compound & case & theory & remark & total electron ionization cross section at 50 eV [Å²] & total electron ionization cross section at 70 eV [Å²] & total electron ionization cross section at 100 eV [Å²] & total electron ionization cross section at 200 eV [Å²] & total electron ionization cross section at 500 eV [Å²] & total electron ionization cross section at 1000 eV [Å²] \\
\hline
gaseous W(CO)5(py) & name: pentacarbonyl(pyridine)tungsten & binary-encounter-Bethe (BEB) theory on G0W0 levels//ωB97X-D3(BJ) & not checked against measurements & 32.5 & 35.0 & 34.7 & 28.4 & 17.1 & 10.5 \\